Calculated properties

CuAl₂ (I4/mcm), isolated 1.12 nm thick (101) slab, 18-atomic-layer slab, Al-terminated on both sides, unrelaxed spacing of 0.34 Å to the subsurface Cu layer, ordered F adlayer of 4.3 atoms/nm² on the top surface | PBEsol on rescaled r2SCAN geometries (remark: this method missed its lab check on elements' work functions) | WF (avg. of top and bottom faces) 5.01 eV
Pt₂Al₃ (P3̄m1), free-standing [0001] NW (diameter 1.25 nm), 40 atoms per unit cell, composition Al₂₄Pt₁₆ | PBEsol on rescaled r2SCAN geometries (remark: this method missed its lab check on elements' work functions) | work function 4.59 eV
CH₃O overlayer on Rh(100), surface cell area 1.16 nm² | rev-vdW-DF2 (remark: a forced packing, past saturation) | work function at an adsorbate density of 11.2 nm⁻² 3.54 eV | average Bader charge per adsorbate at a coverage of 11.2 nm⁻² -0.43 e
Ag (Fm3̄m), isolated 0.71 nm thick (111) slab, thickness: 3 atomic layers, adsorbate: O (ordered, top side only), coverage: 6.9 atoms/nm² | RPBE on rescaled r2SCAN geometries (remark: this method missed its lab check on elements' work functions) | WF (avg. of top and bottom faces) 5.32 eV
NbAs (I4₁md), isolated 2.95 nm thick (001) slab, asymmetric slab of 20 atomic layers, Nb-terminated top surface | RPBE on rescaled r2SCAN geometries (remark: this method missed its lab check on elements' work functions) | WF (avg. of top and bottom faces) 4.26 eV
TaSi₂ (P6₂22), free-standing [101̄0] NW (diameter 0.82 nm), 30 atoms per unit cell, composition Ta₁₀Si₂₀ | RPBE on rescaled r2SCAN geometries (remark: this method missed its lab check on elements' work functions) | work function 4.12 eV
Ni (Fm-3m), free-standing 1.84 nm thick (110) film, 15 atomic layers | RPBE on rescaled PBEsol geometries (remark: this method missed its lab check on elements' work functions) | work function 4.28 eV
Me-amd-covered Co/Si-terminated CoSi₂(110), 1.62 nm² cell, Me-amd: N,N'-dimethylacetamidinate | rev-vdW-DF2 | work function at an adsorbate density of 2.5 nm⁻² 2.67 eV | average Bader charge per adsorbate at a coverage of 2.5 nm⁻² -0.73 e | work function at an adsorbate density of 3.1 nm⁻² 2.47 eV | average Bader charge per adsorbate at a coverage of 3.1 nm⁻² -0.75 e | work function at an adsorbate density of 3.7 nm⁻² 2.23 eV | average Bader charge per adsorbate at a coverage of 3.7 nm⁻² -0.75 e
F-covered (30.6 per nm²) rearranged C54-TiSi₂(001), starting from the bare surface, 1.57 nm² surface cell | rev-vdW-DF2//r2SCAN+rVV10 (remark: a rebuilt layer, which a real surface needn't reach) | work function Φ 5.72 eV | change in surface work function compared with the surface before modification 1.14 eV
initially clean Nb(110) after adsorption of 19.6 H atoms per nm², 0.92 nm² surface cell | rev-vdW-DF2//r2SCAN+rVV10 (remark: r2SCAN+rVV10 missed its lab check on level shifts) | work function Φ 4.53 eV | change in surface work function compared with the surface before modification -0.19 eV
TaN (Fm3̄m), free-standing [100] NW (diameter 0.43 nm), 6 atoms per unit cell, composition Ta₃N₃ | RPBE on rescaled r2SCAN geometries (remark: this method missed its lab check on elements' work functions) | work function 3.63 eV
TaP (I41md), free-standing 1.83 nm thick (100) film, 11 atomic layers | RPBE on rescaled r2SCAN geometries (remark: this method missed its lab check on elements' work functions) | work function 4.61 eV
Al₃Ir (P6₃/mmc), free-standing [21̄1̄0] NW (diameter 0.85 nm), 16 atoms per unit cell, composition Al₁₂Ir₄ | PBEsol on rescaled r2SCAN geometries (remark: this method missed its lab check on elements' work functions; partly reconstructed from the ideal cut) | work function 4.07 eV
adsorbed layer of AlCl on Al-terminated NiAl(100), surface cell area 1.0 nm² | rev-vdW-DF2 | work function at an adsorbate density of 8.0 nm⁻² 5.31 eV | average Bader charge per adsorbate at a coverage of 8.0 nm⁻² -0.11 e | work function at an adsorbate density of 9.0 nm⁻² 5.02 eV | average Bader charge per adsorbate at a coverage of 9.0 nm⁻² -0.15 e | work function at an adsorbate density of 10.0 nm⁻² 4.63 eV | average Bader charge per adsorbate at a coverage of 10.0 nm⁻² -0.12 e
Ti (P63/mmc), free-standing 1.78 nm thick (10-10) film, 14 atomic layers, both faces Ti-terminated and cut 0.85 Å above the next layer | RPBE on rescaled r2SCAN geometries (remark: this method missed its lab check on elements' work functions) | work function 3.75 eV
Cu₃Al (Pmmn), isolated 0.45 nm thick (001) slab, with b longer than a, 4 atomic layers, Al/Cu-terminated top and bottom, cleaved 0.77 Å above the next Cu layer | r2SCAN (remark: this method missed its lab check on elements' work functions) | work function 4.66 eV
Co (Fm3̄m), free-standing [111] NW (diameter 0.47 nm), 10-atom repeat unit | PBEsol (remark: this method missed its lab check on elements' work functions; partly reconstructed from the ideal cut) | work function 4.27 eV
RhSi (P2₁3), free-standing [111] NW (diameter 1.3 nm), 84 atoms per unit cell, composition Rh₄₂Si₄₂ | PBEsol on rescaled r2SCAN geometries (remark: this method missed its lab check on elements' work functions; partly reconstructed from the ideal cut) | work function 4.74 eV
Al₂Sc (Fd3̄m), isolated 2.84 nm thick (111) slab, 25-atomic-layer slab, Al-terminated on both sides, unrelaxed spacing of 1.64 Å to the subsurface Sc layer | r2SCAN (remark: this method missed its lab check on elements' work functions) | work function 4.38 eV
PdSi (Pnma), isolated 0.86 nm thick (010) slab, thickness of 5 atomic planes | PBEsol on rescaled r2SCAN geometries (remark: this method missed its lab check on elements' work functions) | work function 4.74 eV
one Pb atom on suspended graphene with a V2 defect whose 4 dangling-bond atoms are exchanged alternately for N and O, adatom binding site, substrate supercell of 70 atoms | r2SCAN+rVV10 | φ on the metal-atom side 3.39 eV
Pt₂Si (I4/mmm), isolated 0.41 nm thick (112) slab, thickness of 2 atomic planes | PBEsol on rescaled r2SCAN geometries (remark: this method missed its lab check on elements' work functions) | work function 5.49 eV
OsSi (Pm3̄m), isolated 3.09 nm thick (100) slab, 21 atomic layers, symmetric Si termination | RPBE on rescaled r2SCAN geometries (remark: this method missed its lab check on elements' work functions) | work function 5.11 eV
ZrSi2 (Cmcm), free-standing 0.84 nm thick (110) film, 14 atomic layers, both faces Si-terminated and cut 0.37 Å above the next Si layer | RPBE on rescaled r2SCAN geometries (remark: this method missed its lab check on elements' work functions) | work function 4.93 eV